Computed values

Crystal	Case	Functional	Remark	Result
reaction SiN(C(CH3)(NCH(CH3)2))(CH(CH3)2)* → iPr-amd* + Si* on Co/Si-terminated CoSi(100)	iPr-amd: N,N'-diisopropylacetamidinate	harmonic transition-state theory on r²SCAN+rVV10//rev-vdW-DF2	the same calculation in rev-vdW-DF2 missed its lab check on barriers; no saddle, as the path falls straight to the products; the slab's lower magnetic state isn't used	log10 of the forward rate constant in s⁻¹ at 200 °C 10.1; log10 of the forward rate constant in s⁻¹ at 300 °C 10.4; log10 of the forward rate constant in s⁻¹ at 400 °C 10.7; log10 kb (s⁻¹ per site, unit coverages) at 300 °C 6.5
the reaction acac* → CH3C(O)CC(CH3)O* + H* on Al/Rh-terminated RhAl(110)	acac: acetylacetonate	harmonic transition-state theory on RPBE//rev-vdW-DF2	-	log10 of the forward rate constant in s⁻¹ at 200 °C 13.0; log10 of the forward rate constant in s⁻¹ at 300 °C 13.1; log10 of the forward rate constant in s⁻¹ at 400 °C 13.1; log10 kb (s⁻¹ per site, unit coverages) at 300 °C 7.6
elementary step CH2CO* + * → CHCO* + H* on W(110)	-	harmonic transition-state theory on r²SCAN+rVV10//rev-vdW-DF2	the same calculation in rev-vdW-DF2 missed its lab check on barriers	log10 of the forward rate constant in s⁻¹ at 200 °C 9.3; log10 of the forward rate constant in s⁻¹ at 300 °C 10.0; log10 of the forward rate constant in s⁻¹ at 400 °C 10.5; log10 kb (s⁻¹ per site, unit coverages) at 300 °C 1.1; log10 of the reaction probability per incident gas molecule at 300 °C 0.0
Cl atom transfer from adsorbed SiH3Cl to the Si-terminated (112) surface of tetragonal MoSi2, leaving SiH3*	-	harmonic transition-state theory on rev-vdW-DF2	this method missed its lab check on barriers	log10 of the forward rate constant in s⁻¹ at 200 °C 7.9; log10 of the forward rate constant in s⁻¹ at 300 °C 8.5; log10 of the forward rate constant in s⁻¹ at 400 °C 8.9; log10 kb (s⁻¹ per site, unit coverages) at 300 °C -1.7; log10 of the reaction probability per incident gas molecule at 300 °C -3.8
the reaction cyclo[CH(SiI2)CHCHCHCH]* → (Cp)* + SiI2* on Si-terminated IrSi(011) (axes b < a < c)	-	harmonic transition-state theory on optB88-vdW//rev-vdW-DF2	the same calculation in rev-vdW-DF2 missed its lab check on barriers	log10 of the forward rate constant in s⁻¹ at 200 °C 6.0; log10 of the forward rate constant in s⁻¹ at 300 °C 7.3; log10 of the forward rate constant in s⁻¹ at 400 °C 8.2; log10 kb (s⁻¹ per site, unit coverages) at 300 °C 9.0
the reaction Ta(CH3O)(NH3)* → Ta(NH3)* + CH3O* on N-terminated ε-TaN(10-11)	-	harmonic transition-state theory on r²SCAN+rVV10//rev-vdW-DF2	the same calculation in rev-vdW-DF2 missed its lab check on barriers	log10 of the forward rate constant in s⁻¹ at 200 °C 0.5; log10 of the forward rate constant in s⁻¹ at 300 °C 2.4; log10 of the forward rate constant in s⁻¹ at 400 °C 3.8; log10 kb (s⁻¹ per site, unit coverages) at 300 °C 3.4
dissociation of adsorbed HCN into CN* and H* on Al-terminated RuAl(100)	-	harmonic transition-state theory on RPBE//rev-vdW-DF2	the saddle has no imaginary mode on a rigid slab	log10 of the forward rate constant in s⁻¹ at 200 °C 4.9; log10 of the forward rate constant in s⁻¹ at 300 °C 6.5; log10 of the forward rate constant in s⁻¹ at 400 °C 7.7; log10 kb (s⁻¹ per site, unit coverages) at 300 °C 0.4; log10 of the reaction probability per incident gas molecule at 300 °C -4.2
CHC* → C2* + H* on Co/Si-terminated CoSi2(110)	-	harmonic transition-state theory on rev-vdW-DF2	this method missed its lab check on barriers	log10 of the forward rate constant in s⁻¹ at 200 °C 0.8; log10 of the forward rate constant in s⁻¹ at 300 °C 3.0; log10 of the forward rate constant in s⁻¹ at 400 °C 4.6; log10 kb (s⁻¹ per site, unit coverages) at 300 °C 6.0
reaction Ru(CH3C(CH)CHC(CH2)CH3)(dmpd)* → Ru(dmpd)* + CH3C(CH)CHC(CH2)CH3* on Ru(0001)	dmpd: 2,4-dimethylpentadienyl	harmonic transition-state theory on r²SCAN+rVV10//rev-vdW-DF2	the same calculation in rev-vdW-DF2 missed its lab check on barriers	log10 of the forward rate constant in s⁻¹ at 200 °C 8.6; log10 of the forward rate constant in s⁻¹ at 300 °C 9.5; log10 of the forward rate constant in s⁻¹ at 400 °C 10.2; log10 kb (s⁻¹ per site, unit coverages) at 300 °C 4.2
reaction RhO(EtCp)* → Rh(EtCp)* + O* on Rh(211)	-	harmonic transition-state theory on optB88-vdW//rev-vdW-DF2	the same calculation in rev-vdW-DF2 missed its lab check on barriers; a bond is so stretched that an adsorbate may be little more than its pieces; the barrier may be far too high, as the path may not begin at the reactant's lowest pose	log10 of the forward rate constant in s⁻¹ at 200 °C 7.5; log10 of the forward rate constant in s⁻¹ at 300 °C 8.4; log10 of the forward rate constant in s⁻¹ at 400 °C 9.1
the reaction CH3CH2CH2CH* → CH3CH2CH2C* + H* on Si-terminated C54-TiSi2(111)	-	harmonic transition-state theory on rev-vdW-DF2	this method missed its lab check on barriers	log10 of the forward rate constant in s⁻¹ at 200 °C 8.3; log10 of the forward rate constant in s⁻¹ at 300 °C 9.2; log10 of the forward rate constant in s⁻¹ at 400 °C 9.8; log10 kb (s⁻¹ per site, unit coverages) at 300 °C 8.6
the reaction MoNF5* → MoNF4* + F* on Mo/N-terminated β-Mo2N(001)	-	harmonic transition-state theory on rev-vdW-DF2	this method missed its lab check on barriers	log10 of the forward rate constant in s⁻¹ at 200 °C 7.1; log10 of the forward rate constant in s⁻¹ at 300 °C 8.2; log10 of the forward rate constant in s⁻¹ at 400 °C 8.9; log10 kb (s⁻¹ per site, unit coverages) at 300 °C -4.3
elementary step HCOOH* + iPr-amd* → HCOO* + HiPr-amd* over Cu(111)	HiPr-amd: N,N'-diisopropylacetamidine, iPr-amd: N,N'-diisopropylacetamidinate	harmonic transition-state theory on optB88-vdW//rev-vdW-DF2	the same calculation in rev-vdW-DF2 missed its lab check on barriers	log10 of the forward rate coefficient in s⁻¹ per surface site at 200 °C, for unit coverages of the reactants 11.6; log10 of the forward rate coefficient in s⁻¹ per surface site at 300 °C, for unit coverages of the reactants 11.6; log10 of the forward rate coefficient in s⁻¹ per surface site at 400 °C, for unit coverages of the reactants 11.5; log10 kb (s⁻¹ per site, unit coverages) at 300 °C 6.8
elementary step CH3CO* + * → CH2CO* + H* on Ni(111)	-	harmonic transition-state theory on rev-vdW-DF2	this method missed its lab check on barriers	log10 of the forward rate constant in s⁻¹ at 200 °C 5.4; log10 of the forward rate constant in s⁻¹ at 300 °C 6.6; log10 of the forward rate constant in s⁻¹ at 400 °C 7.5; log10 kb (s⁻¹ per site, unit coverages) at 300 °C 7.9
the reaction Co(CH3CH(CH2)CH3)Cl* → Co(CH3C(CH2)CH3)Cl* + H* on Al/Co-terminated CoAl(110)	-	harmonic transition-state theory on RPBE//rev-vdW-DF2	the program warned about an electronic state; the barrier may be too low, as DFT didn't follow the whole path; the saddle is mainly another motion than the bond's breaking	log10 of the forward rate constant in s⁻¹ at 200 °C 10.9; log10 of the forward rate constant in s⁻¹ at 300 °C 11.3; log10 of the forward rate constant in s⁻¹ at 400 °C 11.6
CCC* → C2* + C* on Mo(111)	-	harmonic transition-state theory on RPBE//rev-vdW-DF2	-	log10 of the forward rate constant in s⁻¹ at 200 °C 6.3; log10 of the forward rate constant in s⁻¹ at 300 °C 7.4; log10 of the forward rate constant in s⁻¹ at 400 °C 8.2; log10 kb (s⁻¹ per site, unit coverages) at 300 °C -2.0
BBB* → B2* + B* on the Al-terminated θ-CuAl2(001) surface	-	harmonic transition-state theory on rev-vdW-DF2	this method missed its lab check on barriers; the saddle has no imaginary mode on a rigid slab	log10 of the forward rate constant in s⁻¹ at 200 °C 5.2; log10 of the forward rate constant in s⁻¹ at 300 °C 6.6; log10 of the forward rate constant in s⁻¹ at 400 °C 7.5; log10 kb (s⁻¹ per site, unit coverages) at 300 °C 8.5
reaction Mo((CH3)3CN)2* → Mo((CH3)3CN)* + (CH3)3CN* on Si-terminated Mo3Si(110)	-	harmonic transition-state theory on r²SCAN+rVV10//rev-vdW-DF2	the same calculation in rev-vdW-DF2 missed its lab check on barriers	log10 of the forward rate constant in s⁻¹ at 200 °C -0.9; log10 of the forward rate constant in s⁻¹ at 300 °C 1.4; log10 of the forward rate constant in s⁻¹ at 400 °C 3.0; log10 kb (s⁻¹ per site, unit coverages) at 300 °C 3.8
the reaction H2* + F* → HF* + H* on Si-terminated TaSi2(10-12)	-	harmonic transition-state theory on optB88-vdW//rev-vdW-DF2	the same calculation in rev-vdW-DF2 missed its lab check on barriers; DFT didn't follow the whole path	log10 of the forward rate coefficient in s⁻¹ per surface site at 200 °C, for unit coverages of the reactants -3.1; log10 of the forward rate coefficient in s⁻¹ per surface site at 300 °C, for unit coverages of the reactants -1.1; log10 of the forward rate coefficient in s⁻¹ per surface site at 400 °C, for unit coverages of the reactants 0.4; log10 kb (s⁻¹ per site, unit coverages) at 300 °C 8.3
elementary step O3* + * → O2* + O* on Ir(211)	-	harmonic transition-state theory on rev-vdW-DF2	this method missed its lab check on barriers; a stray imaginary mode, so a lower structure may lie near; it probably has a faster way to split; no saddle, as the path falls straight to the products	log10 of the forward rate constant in s⁻¹ at 200 °C 12.1; log10 of the forward rate constant in s⁻¹ at 300 °C 12.1; log10 of the forward rate constant in s⁻¹ at 400 °C 12.1
cleavage of the acetylacetonate ligand from adsorbed Al(C2H5)(acac) on Al/Ni-terminated NiAl(110) (both fragments remaining adsorbed)	acac: acetylacetonate	harmonic transition-state theory on RPBE//rev-vdW-DF2	-	log10 of the forward rate constant in s⁻¹ at 200 °C -0.3; log10 of the forward rate constant in s⁻¹ at 300 °C 2.0; log10 of the forward rate constant in s⁻¹ at 400 °C 3.7; log10 kb (s⁻¹ per site, unit coverages) at 300 °C 8.3
formation of cyclo[C(CH3)CH2CH2CH2CH2]* and H* from cyclo[CH(CH3)CH2CH2CH2CH2]* on the Pt(111) facet	-	harmonic transition-state theory on optB88-vdW//rev-vdW-DF2	the same calculation in rev-vdW-DF2 missed its lab check on barriers	log10 of the forward rate constant in s⁻¹ at 200 °C 3.9; log10 of the forward rate constant in s⁻¹ at 300 °C 5.4; log10 of the forward rate constant in s⁻¹ at 400 °C 6.5; log10 kb (s⁻¹ per site, unit coverages) at 300 °C 5.8; log10 of the reaction probability per incident gas molecule at 300 °C -3.4
Al(CH3CH(CH2)CH3)2* + Ti(CH3)Cl3* → Al(CH3CH(CH2)CH3)2Cl* + Ti(CH3)Cl2* on the Al-terminated γ-TiAl(110) surface	-	harmonic transition-state theory on rev-vdW-DF2	this method missed its lab check on barriers; only an estimate, as no saddle converged	log10 of the forward rate coefficient in s⁻¹ per surface site at 200 °C, for unit coverages of the reactants 8.0; log10 of the forward rate coefficient in s⁻¹ per surface site at 300 °C, for unit coverages of the reactants 8.9; log10 of the forward rate coefficient in s⁻¹ per surface site at 400 °C, for unit coverages of the reactants 9.6; log10 kb (s⁻¹ per site, unit coverages) at 300 °C 11.5
CHOH* → COH* + H* on Si/Ti-terminated Ti5Si3(0001)	-	harmonic transition-state theory on RPBE//rev-vdW-DF2	its magnetic state may differ from rev-vdW-DF2's; the program warned about an electronic state; the saddle is mainly another motion than the bond's breaking	log10 of the forward rate constant in s⁻¹ at 200 °C 4.3; log10 of the forward rate constant in s⁻¹ at 300 °C 5.9; log10 of the forward rate constant in s⁻¹ at 400 °C 7.0